Calculated properties

With r2SCAN+U, we obtain for Fr3NiFe2O6 in P-3 a bulk modulus K of 71 GPa.